the aqueous cleavage of the In-O bond of InF2(H2O)-OIn(OH)2(H2O) (a cluster model of In2O3) by HCl, 3 further explicit waters, etchant at 1 mol/L, its parts already together, a path on which the metal first binds the new group; LC-ωPBE-D3(BJ)/SMD//B3LYP-D4 (remark: this method missed its lab check; the metal has fewer neighbors than in many solids, so may react far more easily than its film; the metal may hold too few waters; ωB97M-V's barriers on metals are below measured ones; forms with a further bridge, which can be much lower, were left out); maximum Gibbs energy rise from the reactants or any minimum to a later transition state at 25 °C 35.7 kJ mol⁻¹; log10 of the pseudo-first-order Eyring rate constant per bond in s⁻¹ at 25 °C and 1 mol/L preassociated etchant 6.5
complex of one nitrogen vacancy and 2 fluorine atoms near the interface of HfO<sub>2</sub> on GaN(0001), 1.5 Å into the GaN from interface 1, the Ga face, (0001), of GaN against HfO2; HSE06 (remark: one site in one model; one charge is only metastable; includes a wider rearrangement of the stack; this method missed its lab check); E(+1/0) − E<sub>V</sub>, with E<sub>V</sub> of GaN 4.02 eV; E(+1/-1) − E<sub>V</sub>, with E<sub>V</sub> of GaN 3.44 eV
Ga3AlP4 (space group P-43m), interstitial As, an ordered alloy, in the growth that favours it most, with chemical potentials relative to the elements of 0 eV for As; r2SCAN with HSE06 band edges (remark: a lower state may be missing; an unsure finite-size correction; not checked against measurements); formation energy in the +5 charge state with the Fermi level at the valence band maximum 3.79 eV; formation energy in the +4 charge state with the Fermi level at the valence band maximum 3.31 eV; formation energy in the +3 charge state with the Fermi level at the valence band maximum 3.08 eV
single adatom of Co at a step of type A (square microfacet) on Zr(0001); transition-state theory on r2SCAN+rVV10 with PBEsol's prefactor (remark: this method missed its lab check on barriers; functionals disagree on its spin; the slab's magnetism may be an artefact; the prefactor is assumed, and may be tenfold off); k<sub>hop</sub>,down per path (T = 25 °C) 4.1e+08 s⁻¹; k<sub>hop</sub>,down per path (T = 100 °C) 2.5e+09 s⁻¹; k<sub>hop</sub>,down per path (T = 250 °C) 2e+10 s⁻¹; k<sub>hop</sub>,down per path (T = 400 °C) 6.2e+10 s⁻¹